First-principles data

Task: estimate the r²SCAN result for interstitial chlorine in an m-ZrO2(010) stack contacted on both sides by TiN(001) electrodes, with an O excess of 5.5 nm⁻² (2.3 Å from the electrode's outer plane at interface 1, 9.2×10¹³ per cm²) (remark: one site in one model).
Answer: ΔN_Bader of the electrode due to the defect (positive for electrons gained) -0.52, nearest-neighbor distance of the Cl atom, to Ti 2.47 Å and QTAIM atomic charge of Cl -0.66 e

Task: estimate the PBEsol result for substitutional Ti at the Si site in an amorphous SiO2 stack between TiN(001) electrodes with 1.7 extra O/nm² (2.1 Å from the electrode's outer plane at interface 1, at a site bonded to 1 N + 3 O, 8.6×10¹³ per cm²) (remark: one site in one model).
Answer: ΔN_Bader of the electrode due to the defect (positive for electrons gained) -0.51 and QTAIM atomic charge of Ti 2.00 e

Task: estimate the HSE06 result for F on O's site in a stack of amorphous HfO2 between Pt(111) electrodes (2.7 Å from the electrode's outer plane at interface 1, at a site bonded to 2 Hf + 1 Pt, 9.9×10¹³ per cm²) (remark: one site in one model; run without spin).
Answer: ΔN_Bader of the electrode due to the defect (positive for electrons gained) 0.45 and QTAIM atomic charge of F -0.81 e

Task: estimate the LAK result for F_O in the Ru(0001)/a-Al2O3/Ru(0001) stack (8.2 Å from the electrode's outer plane at interface 1, in the amorphous Al2O3, at a site bonded to 3 Al, 10.5×10¹³ per cm²) (remark: one site in one model; includes another atom's leaving its site).
Answer: ΔN_Bader of the electrode due to the defect (positive for electrons gained) 0.69 and QTAIM atomic charge of F -0.93 e

Task: estimate the PBEsol result for La in place of Si in the a-SiO2 stack between W(110) electrodes, with an added 1.8 O/nm² (3.0 Å from the electrode's outer plane at interface 1, at a site bonded to 4 O, 8.8×10¹³ per cm²) (remark: one site in one model; the defect moves or rebonds away from this site; includes another atom's leaving its site).
Answer: ΔN_Bader of the electrode due to the defect (positive for electrons gained) -0.37 and QTAIM atomic charge of La 2.06 e

Task: estimate the r²SCAN result for interstitial H in a stack of amorphous HfO2 between TiN(111) electrodes with 5.2 more O per nm² (0.9 Å from the electrode's outer plane at interface 1, 8.6×10¹³ per cm²) (remark: one site in one model).
Answer: ΔN_Bader of the electrode due to the defect (positive for electrons gained) -0.26, nearest-neighbor distance of the H atom, to Ti 1.91 Å and QTAIM atomic charge of H -0.67 e

Task: estimate the LAK result for interstitial O in a stack of amorphous Al2O3 between Mo(110) electrodes (3.8 Å from the electrode's outer plane at interface 1, in the amorphous Al2O3, 8.9×10¹³ per cm²) (remark: one site in one model; includes another atom's leaving its site; unstable Bader basins).
Answer: ΔN_Bader of the electrode due to the defect (positive for electrons gained) -1.49 and QTAIM atomic charge of O -1.74 e

Task: estimate the LAK result for the N_i defect in a W(001)–orthorhombic Hf0.5Zr0.5O2–W(001) heterostructure (1.5 Å from the electrode's outer plane at interface 1, 7.5×10¹³ per cm²) (remark: one site in one model).
Answer: ΔN_Bader of the electrode due to the defect (positive for electrons gained) -1.34 and QTAIM atomic charge of N -1.70 e

Task: estimate the PBEsol result for interstitial O in a stack of amorphous SiO2 between TaN(001) electrodes with 4.0 more O per nm² (2.1 Å from the electrode's outer plane at interface 2, 8.0×10¹³ per cm²) (remark: one site in one model).
Answer: ΔN_Bader of the electrode due to the defect (positive for electrons gained) -0.76 and QTAIM atomic charge of O -0.90 e

Q: What does LAK give for substitutional Cl at the O site in orthorhombic Hf0.5Zr0.5O2 between TiN(111) electrodes with an excess of 5.6 O per nm² (1.5 Å from the electrode's outer plane at interface 1, at a site bonded to 2 Hf + 3 Ti, 6.3×10¹³ per cm²) (remark: one site in one model)?
A: The ΔN_Bader of the electrode due to the defect (positive for electrons gained) is 0.48 and the QTAIM atomic charge of Cl is -0.85 e.

Task: estimate the PBEsol result for Ti on Al's site in a stack of amorphous Al2O3 between TiN(001) electrodes (2.0 Å from the electrode's outer plane at interface 1, at a site bonded to 4 O, 8.6×10¹³ per cm²) (remark: one site in one model; the defect moves or rebonds away from this site).
Answer: ΔN_Bader of the electrode due to the defect (positive for electrons gained) 0.03 and QTAIM atomic charge of Ti 1.91 e

Task: estimate the LAK result for Nb on Si's site in a stack of amorphous SiO2 between Mo(110) electrodes with 1.8 more O per nm² (2.6 Å from the electrode's outer plane at interface 1, at a site bonded to 4 O, 8.9×10¹³ per cm²) (remark: one site in one model).
Answer: ΔN_Bader of the electrode due to the defect (positive for electrons gained) -0.25 and QTAIM atomic charge of Nb 2.13 e

Task: estimate the r²SCAN result for interstitial O in a stack of monoclinic HfO2(010) between W(110) electrodes with 5.6 more O per nm² (1.3 Å from the electrode's outer plane at interface 2, 9.4×10¹³ per cm²) (remark: one site in one model).
Answer: ΔN_Bader of the electrode due to the defect (positive for electrons gained) -1.07, nearest-neighbor distance of the O atom, to W 2.07 Å and QTAIM atomic charge of O -1.27 e

Task: estimate the HSE06 result for one H atom replacing O in a Mo(110)/m-HfO2(010)/Mo(110) heterostructure enriched in O by 5.6 atoms/nm² (1.8 Å from the electrode's outer plane at interface 1, at a site bonded to 2 Hf + 1 Mo, 9.4×10¹³ per cm²) (remark: one site in one model).
Answer: ΔN_Bader of the electrode due to the defect (positive for electrons gained) 0.48 and QTAIM atomic charge of H -0.60 e

Task: estimate the LAK result for an O vacancy in a stack of amorphous HfO2 and amorphous SiO2 between TiN(001) electrodes with 1.7 more O per nm² (4.5 Å from the electrode's outer plane at interface 1 (with the amorphous HfO2), in the amorphous HfO2, at a site bonded to 3 Hf, 8.6×10¹³ per cm²) (remark: one site in one model; only metastable here).
Answer: ΔN_Bader of the electrode due to the defect (positive for electrons gained) 0.01

Q: What does LAK give for interstitial H in a TiN(001)/a-Ta2O5/TiN(001) stack (5.7 Å from the electrode's outer plane at interface 1, in the amorphous Ta2O5, 8.6×10¹³ per cm²) (remark: one site in one model)?
A: The ΔN_Bader of the electrode due to the defect (positive for electrons gained) is -0.26 and the QTAIM atomic charge of H is -0.44 e.

Q: What does r²SCAN give for Cl on O's site in a stack of amorphous Al2O3 between W(110) electrodes with 6.2 more O per nm² (1.8 Å from the electrode's outer plane at interface 1, at a site bonded to 1 Al + 3 W, 8.8×10¹³ per cm²) (remark: one site in one model; the defect moves or rebonds away from this site; unstable Bader basins)?
A: The ΔN_Bader of the electrode due to the defect (positive for electrons gained) is 0.66 and the QTAIM atomic charge of Cl is -0.72 e.

Task: estimate the r²SCAN result for an O vacancy in a stack of monoclinic HfO2(001) between TaC(001) electrodes (2.1 Å from the electrode's outer plane at interface 2, at a site bonded to 2 Hf + 1 Ta, 7.5×10¹³ per cm²) (remark: one site in one model; includes another atom's leaving its site).
Answer: ΔN_Bader of the electrode due to the defect (positive for electrons gained) 1.31 and smallest hafnium–tantalum distance spanning the vacancy 3.41 Å

Task: estimate the LAK result for interstitial H in a stack of amorphous SiO2 between Ru(0001) electrodes with 1.1 more O per nm² (1.1 Å from the electrode's outer plane at interface 1, 10.5×10¹³ per cm²) (remark: one site in one model).
Answer: ΔN_Bader of the electrode due to the defect (positive for electrons gained) -0.67 and QTAIM atomic charge of H -0.73 e

Task: estimate the PBEsol result for H replacing O in the Ti3AlC(001) / a-HfO2 / Ti3AlC(001) stack (1.8 Å from the electrode's outer plane at interface 1, at a site bonded to 1 Al + 2 Hf, 7.2×10¹³ per cm²) (remark: one site in one model).
Answer: ΔN_Bader of the electrode due to the defect (positive for electrons gained) 0.40 and QTAIM atomic charge of H -0.74 e

Task: estimate the r²SCAN result for an O vacancy in a stack of amorphous Al2O3 between TaN(001) electrodes (2.1 Å from the electrode's outer plane at interface 2, at a site bonded to 3 Al + 1 Ta, 8.0×10¹³ per cm²) (remark: one site in one model; the defect moves or rebonds away from this site).
Answer: ΔN_Bader of the electrode due to the defect (positive for electrons gained) 1.30 and smallest aluminum–tantalum distance spanning the vacancy 2.79 Å

Task: estimate the PBEsol result for oxygen vacancy in Pt(111)/amorphous ZrO2/Pt(111) capacitor stack (2.1 Å from the electrode's outer plane at interface 1, at a site bonded to 1 Pt + 3 Zr, 9.9×10¹³ per cm²) (remark: one site in one model).
Answer: ΔN_Bader of the electrode due to the defect (positive for electrons gained) 0.82

Q: What does r²SCAN give for Al_Hf in the Ru(0001)/a-HfO2/Ru(0001) stack (2.6 Å from the electrode's outer plane at interface 1, at a site bonded to 5 O + 3 Ru, 10.5×10¹³ per cm²) (remark: one site in one model; includes another atom's leaving its site)?
A: The ΔN_Bader of the electrode due to the defect (positive for electrons gained) is -0.43, the nearest-neighbor distance of the Al atom, to O is 1.76 Å and the QTAIM atomic charge of Al is 2.57 e.

Q: What does LAK give for H in place of O in the a-HfO2 stack between TaN(001) electrodes, with an added 4.8 O/nm² (1.9 Å from the electrode's outer plane at interface 1, at a site bonded to 2 Hf + 1 Ta, 8.0×10¹³ per cm²) (remark: one site in one model; the defect moves or rebonds away from this site)?
A: The ΔN_Bader of the electrode due to the defect (positive for electrons gained) is 0.63 and the QTAIM atomic charge of H is -0.56 e.